Calculated properties

When the (001) surface plane of zirconium iridium silicide ZrIr₂Si in Cmcm (6.9 Å film) is calculated with DFT (r2SCAN), the surface formation energy is 2.91 J m-2.